[hybrid DFT (HSE06)] YSi2 (P6/mmm), (10-11) surface, 7.8 Å film (remark: doubtful): density of states N(E) averaged over approximately E_F ± 0.2 eV = 0.271 states/eV per atom
[DFT-PBEsol] (100) ScPdCu surface (Cmcm, orthorhombic), 6.4 Å slab: density of states N(E) averaged over approximately E_F ± 0.2 eV = 0.549 states/eV per atom
[WC] SrGa2Al (Pnma), (001) surface, 17.2 Å film: density of states N(E) averaged over approximately E_F ± 0.2 eV = 0.329 states/eV per atom
[hybrid DFT (HSE06)] (112̄0) LaAuSn surface (P6₃mc, hexagonal), 7.1 Å slab: density of states N(E) averaged over approximately E_F ± 0.2 eV = 0.479 states/eV per atom
[DFT (r2SCAN)] SrCaF2 (R-3m), (11-20) surface, 12.3 Å film: density of states N(E) averaged over approximately E_F ± 0.2 eV = 0.264 states/eV per atom
[hybrid DFT (HSE06)] Hf5C4N (C2/m), (100) surface, 18.7 Å film: density of states N(E) averaged over approximately E_F ± 0.2 eV = 0.190 states/eV per atom
[DFT (LDA)] TaWN2 (Cmc21), (010) surface, 8.7 Å film: density of states N(E) averaged over approximately E_F ± 0.2 eV = 0.360 states/eV per atom
[HSE12+SOC] Au₃Cu₂Ge (P4/mmm, tetragonal): density of states N(E) averaged over approximately E_F ± 0.2 eV = 0.262 states/eV per atom
[optB88-vdW] (101̄0) MnNi₅ surface (P6̄2m, hexagonal), 3.7 Å slab: density of states N(E) averaged over approximately E_F ± 0.2 eV = 1.388 states/eV per atom, degree of spin polarisation around E_F = -54.75 %, maximum atom-resolved spin moment = 3.183 μ_B
[MS-PBEl] NbAu₄Ag (P4/mmm, tetragonal): density of states N(E) averaged over approximately E_F ± 0.2 eV = 0.469 states/eV per atom
[hybrid DFT (HSE06)] Nb2Ru (I4/mmm), (001) surface, 4.8 Å film: density of states N(E) averaged over approximately E_F ± 0.2 eV = 0.998 states/eV per atom
[DFT (r2SCAN)] (110) CaCuO₂ surface (Cmmm, orthorhombic), 13.5 Å slab: density of states N(E) averaged over approximately E_F ± 0.2 eV = 0.553 states/eV per atom